Calculations on a Co_Ge center in trigonal GST-147 (1 in every 4 substituted) with HSE06 hybrid DFT (remark: doubtful: it includes the strain energy of another functional's geometry) yield a ΔE_sub of 0.0 eV.
Calculations on a neutral Ti vacancy (site 3 of 3) in Zr2Ti3CrN6 (space group Amm2) (24-atom cell) with HSE06 hybrid DFT yield an electronic DOS in a window of about ±0.4 eV centered on the Fermi energy of 0.214 states/eV per atom, a degree of spin polarisation around E_F of 3.30 %, a total spin moment per cell of 5.038 μB and a maximum atom-resolved spin moment of 2.560 μB.
Calculations on the (11-20) surface of CsNaCd2Sb2 (space group P-3m1) (12.1 Å film) with DFT (PBEsol) yield a surface energy per unit area of 0.3 J/m^2.
Calculations on a neutral Cu vacancy (16-fold site) in ScCu5 (space group F-43m) (48-atom cell, Cu-rich) with r2SCAN meta-GGA (remark: doubtful: a label or description may not fit the structure that was computed) yield a defect formation enthalpy ΔH_f of 1.3 eV.
Calculations on a (010) slab of YScTe3 (space group P21/m) (film 4.2 angstroms in thickness) with HSE06 hybrid DFT yield a calculated direct gap E_g,dir of 2.146 eV.
With r2SCAN meta-GGA, we obtain for a Fe_Cu center (next to 3 In and 6 Y) in YCuIn (space group P31m) (1 in every 9 substituted) (remark: doubtful: the k-mesh, or the interpolation on it, may be too coarse) an a-axis length of 7.507 angstrom and a c of 3.868 angstrom.
Calculations on the (010) surface of InAlS2 (space group Ima2) (13.5 Å film) with DFT-LDA yield an ionization potential of 5.0 eV.
With HISS, we obtain for Ca4MgGa3 (space group P4/mmm) an electronic DOS in a window of about ±0.4 eV centered on the Fermi energy of 0.359 states/eV per atom.
With r2SCAN meta-GGA, we obtain for WCoPt (space group Imm2) an a-axis length of 2.702 angstrom, a unit-cell edge length b of 3.702 angstrom, a c of 8.181 angstrom, a ρ_calc of 17.77 g cm⁻³, an average distance from each atom to its closest neighbor of 2.610 angstrom and a shortest interatomic distance of 2.598 angstrom.
Calculations on a neutral V_As center (site 6 of 6) in In6GaPAs6 (space group Imm2) (28-atom cell, μ_i = μ_i(pure element)) with r2SCAN meta-GGA yield a defect formation enthalpy ΔH_f of 2.5 eV.
Calculations on a (001) slab of Ba5As2 (space group C2/c) (film 8.6 angstroms in thickness) with HSE06 hybrid DFT yield a work function Φ of 2.3 eV.
Calculations on Ba2LiAg3In2Ge2 (space group Pmm2) with SCAN (remark: doubtful: it includes the strain energy of another functional's geometry) yield a formation energy from the elements of -0.4 eV per atom.
With DFT (PBEsol), we obtain for a (110) film of Sr2Ni3 (about 9 Å thick, with Ca for the outermost Sr) a work function Φ of 3.2 eV.
With r2SCAN+rVV10, we obtain for Zn substituting for In (site 2 of 3) in In3GaSe4 (space group R3m) (1 in 12) a calculated largest energy gap near the Fermi level of 0.443 eV and a calculated electronic gap between occupied and empty levels of 0.000 eV.
Calculations on Ca4Ag2InGa (space group R-3m) with r2SCAN meta-GGA yield an electronic DOS in a window of about ±0.4 eV centered on the Fermi energy of 0.594 states/eV per atom.
With rSCAN, we obtain for a Cd_In center (next to 3 As and 1 P) in In2Ga3PAs4 (space group Cm) (1 in every 6 substituted) (remark: doubtful: it includes the strain energy of another functional's geometry) a ΔE_sub of 0.9 eV.
With r2SCAN meta-GGA, we obtain for a neutral O_i center in In2Ga2AlN5 (space group Cm) (30-atom cell, μ_i = μ_i(pure element)) a defect formation enthalpy ΔH_f of 0.6 eV.
With rVV10, we obtain for a neutral V_Br center in phosphonium bromide (space group P4/nmm) (48-atom cell, μ_i = μ_i(pure element)) a defect formation enthalpy ΔH_f of 4.0 eV.
Calculations on a (100) slab of uranium nitride chloride (space group P4/nmm) (film 7.6 angstroms in thickness) with PBEsol+SOC (remark: doubtful) yield a work function Φ of 3.2 eV.
Calculations on a Ca_Sn center in Ti3Sn (space group Pm-3m) (1 in every 8 substituted) with r2SCAN+SOC yield an electronic DOS in a window of about ±0.4 eV centered on the Fermi energy of 1.287 states/eV per atom.
With DFT (PBEsol), we obtain for Gd substituting for V in AlB2-type VB2 (space group P6/mmm) (1 in 8) a ΔE_sub of 2.5 eV.
Calculations on Fe substituting for Co (site 2 of 4) in TaNbW2Co8 (space group P3m1) (1 in 24) with DFT (PBEsol) yield an electronic DOS in a window of about ±0.4 eV centered on the Fermi energy of 1.440 states/eV per atom, a degree of spin polarisation around E_F of -0.67 %, a total spin moment per cell of 2.52 μB and a maximum atom-resolved spin moment of 1.192 μB.
With TASK, we obtain for a neutral V_Si center (site 1 of 4) in Sr5Ca3Si4 (space group Pm) (periodic cell with 24 atoms) a calculated largest energy gap near the Fermi level of 0.984 eV and a calculated electronic gap between occupied and empty levels of 0.015 eV.
With HSE12, we obtain for a (010) slab of YNiGa (space group Pnma) (film 8.5 angstroms in thickness) a work function Φ of 3.8 eV.
Calculations on a (100) slab of Ti7Rh (space group Immm) (film 4.6 angstroms in thickness) with vdW-DF2 yield a work function Φ of 3.1 eV.
With r2SCAN meta-GGA, we obtain for a (001) slab of Ba3Sr (slab thickness ca. 14 Å, Miller indices {110} in the underlying cubic lattice, Hg substitution at the outermost Ba positions) an electronic DOS in a window of about ±0.2 eV centered on the Fermi energy of 1.214 states/eV per atom.
With r2SCAN meta-GGA, we obtain for N substituting for O (4-fold site) in La3Ni2O6 (space group I4/mmm) (1 in 18) (remark: doubtful: the cells may be in different spin or electronic states, so their differences needn't come from the stated change) a ΔE_sub of 4.7 eV.
With OFR2, we obtain for AuInSb (space group F-43m) an electronic DOS in a window of about ±0.4 eV centered on the Fermi energy of 0.531 states/eV per atom.
Calculations on AsSBr (space group P21/m) with rVV10 yield a harmonic average of the effective mass of holes over crystal directions of 1.391 m_e, a Hill-averaged shear modulus G_H of 7.88 GPa, a Young's modulus E in the Hill approximation of 21.33 GPa and an isotropic Poisson ratio (VRH) of 0.353.
With r2SCAN+rVV10, we obtain for a (100) slab of Co2PtNi (space group I4/mmm) (film 3.6 angstroms in thickness) a magnetic moment of 1.3 μB/atom.
With r2SCAN+D3(BJ), we obtain for a vanadium substitutional on titanium in Sr2TiO3F2 (space group P4/nmm) (12.5% V substitution) a calculated electronic gap between occupied and empty levels of 1.014 eV.
Calculations on a neutral V_F center (next to 1 Li, 1 Na and 2 Y) in NaLiY2F8 (space group Cmcm) (24-atom cell, μ_i = μ_i(pure element)) with TM (remark: doubtful: it includes the strain energy of another functional's geometry) yield a defect formation enthalpy ΔH_f of 6.7 eV.